Computed values

1. gas-phase dissociation MoCpCl(CO)⁻ → MoCl(CO)⁻ + Cp: ωB97M-V//ωB97X-D3(BJ) (remark: not checked against measurements) dissociation energy at 0 K 3.94 eV
2. bond cleavage in gaseous IrOBr4⁻ yielding IrOBr3⁻ and a neutral Br atom: ωB97M-V//ωB97X-D3(BJ) (remark: not checked against measurements) dissociation energy at 0 K 1.67 eV
3. gas-phase dissociation ZnCl(Me-amd)⁻ → ZnCl + Me-amd⁻, Me-amd: N,N'-dimethylacetamidinato: ωB97M-V//ωB97X-D3(BJ) (remark: not checked against measurements) dissociation energy at 0 K 2.10 eV
4. gas-phase dissociation Sn(OtBu)4⁺ (rearranged) → Sn(OtBu)3 + OtBu⁺ (rearranged): ωB97M-V//ωB97X-D3(BJ) (remark: not checked against measurements) dissociation energy at 0 K 0.95 eV
5. loss of I⁻ from gaseous CFClI⁻ to give CFCl: ωB97M-V//ωB97X-D3(BJ) (remark: not checked against measurements) dissociation energy at 0 K 0.48 eV
6. RuO2 + Br⁺ dissociation channel of isolated RuO2Br⁺: ωB97M-V//ωB97X-D3(BJ) (remark: not checked against measurements; a ground state's spin is unsure) dissociation energy at 0 K 3.76 eV
7. O loss from TeOF2⁺ to give TeF2⁺ in the gas phase: ωB97M-V//ωB97X-D3(BJ) (remark: not checked against measurements) dissociation energy at 0 K 2.45 eV
8. gas-phase dissociation Hf(NMe2)2(OMe)⁺ → Hf(NMe2)2⁺ + OCH3: ωB97M-V//ωB97X-D3(BJ) (remark: not checked against measurements) dissociation energy at 0 K 5.26 eV
9. loss of Br⁻ from gaseous AlF2Br⁻ to give AlF2: ωB97M-V//ωB97X-D3(BJ) (remark: not checked against measurements) dissociation energy at 0 K 2.11 eV
10. the gas-phase dissociation Ti(CH2SiMe3)Cl3⁻ → Ti(CH2SiMe3)Cl2⁻ + Cl: ωB97M-V//ωB97X-D3(BJ) (remark: not checked against measurements) dissociation energy at 0 K 4.81 eV
11. the gas-phase dissociation GaCl2⁺ → GaCl⁺ + Cl: ωB97M-V//ωB97X-D3(BJ) (remark: not checked against measurements) dissociation energy at 0 K 3.77 eV
12. gas-phase dissociation SbH2Et⁻ → SbH2⁻ + C2H5: ωB97M-V//ωB97X-D3(BJ) (remark: not checked against measurements; the ion is at best metastable) dissociation energy at 0 K 0.19 eV
13. gas-phase dissociation InCl2(StBu)⁺ → InCl2 + StBu⁺ (rearranged): ωB97M-V//ωB97X-D3(BJ) (remark: not checked against measurements) dissociation energy at 0 K 0.31 eV
14. WH + Cl⁺ dissociation channel of isolated WHCl⁺: ωB97M-V//ωB97X-D3(BJ) (remark: not checked against measurements) dissociation energy at 0 K 9.25 eV
15. the gas-phase dissociation AlS⁺ → Al + S⁺: ωB97M-V//ωB97X-D3(BJ) (remark: not checked against measurements) dissociation energy at 0 K 5.55 eV
16. I loss from SnCl2I⁺ to give SnCl2⁺ in the gas phase: ωB97M-V//ωB97X-D3(BJ) (remark: not checked against measurements) dissociation energy at 0 K 2.33 eV
17. loss of Cl⁻ from gaseous OsOCl3⁻ to give OsOCl2: ωB97M-V//ωB97X-D3(BJ) (remark: not checked against measurements) dissociation energy at 0 K 2.34 eV
18. the gas-phase dissociation Mo(NtBu)H2⁺ → MoH2⁺ (rearranged) + NtBu: ωB97M-V//ωB97X-D3(BJ) (remark: not checked against measurements; unsure, as CCSD(T) disagrees) dissociation energy at 0 K 4.54 eV
19. anion fragmentation (Si(CF3)F2⁻ → SiF2 + CF3⁻, gas phase): ωB97M-V//ωB97X-D3(BJ) (remark: not checked against measurements) dissociation energy at 0 K 2.28 eV
20. anion fragmentation (Mo(OH)3⁻ → Mo(OH)2 + OH⁻, gas phase): ωB97M-V//ωB97X-D3(BJ) (remark: not checked against measurements) dissociation energy at 0 K 3.47 eV
21. loss of F⁻ from gaseous GeF3Br⁻ to give GeF2Br: ωB97M-V//ωB97X-D3(BJ) (remark: not checked against measurements) dissociation energy at 0 K 3.68 eV
22. reaction ZrH4⁺(g, rearranged) → ZrH3(g) + H⁺(g): ωB97M-V//ωB97X-D3(BJ) (remark: not checked against measurements) dissociation energy at 0 K 8.28 eV
23. gas-phase dissociation SbCl2(OEt)⁺ → SbCl(OEt) + Cl⁺: ωB97M-V//ωB97X-D3(BJ) (remark: not checked against measurements; the ion is at best metastable) dissociation energy at 0 K 6.88 eV
24. F loss from Si(SiH3)F⁺ to give Si(SiH3)⁺ in the gas phase: ωB97M-V//ωB97X-D3(BJ) (remark: not checked against measurements) dissociation energy at 0 K 5.33 eV